DFT results

| compound | space group | case | functional | remark | result | measured |
|---|---|---|---|---|---|---|
| N2 Ta1 Zr1 | P-3m1 | - | r²SCAN | - | lowest optical phonon at the zone centre (negative if imaginary) 142.8 cm⁻¹ | - |
| L21 Co2VSi | - | - | WC | - | theoretical band gap 0.0 eV | - |
| Cd2 Te3 Zn1 | Cmc21 | +1% biaxial strain in the (010) plane | GGA-PBEsol | - | theoretical band gap 0.7 eV | - |
| λ-MnO2 | - | - | r²SCAN | not the ground state | lattice constant a 8.045 Å; density 4.435 g/cm³; mean distance to the nearest neighbour 1.905 Å | a = 8.041 Å (λ (spinel type), Li removed by acid leaching); MnO2 (phase not stated): density = 5.08 g/cm³ |